DFT results

Calculations on W-site Nb in Mg3WO6 [R-3] (3a (0, 0, 0)) with r2SCAN with HSE06 band edges yield a no. of unpaired e⁻ (charge +1) of 0.00, a no. of unpaired e⁻ (charge 0) of 1 and a no. of unpaired e⁻ (charge -1) of 0.00.
Calculations on Si-site B in LiAlSi2O6 [C2/c] with r2SCAN with HSE06 band edges (remark: further charges may be stable) yield a no. of unpaired e⁻ (charge +2) of 1, a no. of unpaired e⁻ (charge 0) of 1 and a no. of unpaired e⁻ (charge -1) of 0.00.